1. bare Au(111), ordered monolayer of the alcohol C8H18O (R-OH → RO* + ½ H2, R = octyl), 5.49 molecules per nm², 2 per cell: rev-vdW-DF2 (remark: this kind of calculation missed its lab check; without the herringbone reconstruction) monolayer height, measured from the uncoated surface's highest atom to the molecules' highest atom with H omitted 10.8 angstrom